Calculated properties

[r2SCAN+rVV10//rev-vdW-DF2] the reaction SiH3CH3* → SiH2CH3* + H* on Ni/Si-terminated NiSi(111) precovered with 1.3 iPr-amd per nm², 1.54 nm² cell, iPr-amd: N,N'-diisopropylacetamidinate (remark: not checked against measurements; an adsorbed state may be short-lived): reaction energy (each species adsorbed separately) = -1.22 eV